Simulation summary

According to r²SCAN, CaZnSi2 (space group Cmcm) has a states at the Fermi level of 0.26 per eV per atom.